DFT results

La6C2BiSb in Fm-3m, No. 225 | WC (remark: doubtful: it includes the strain energy of another functional's geometry) | enthalpy of mixing ΔH_mix from the Pm-3m end members La3CSb and La3CBi 0.824 meV/atom